With r2SCAN+rVV10//rev-vdW-DF2, we obtain for CCHCH₂CH(O)CHC(ads) → CCHCH(O)CH₂CC(ads) + H(ads) on the W(110) surface (remark: not checked against measurements) a reaction energy with each species adsorbed separately of -1.18 eV.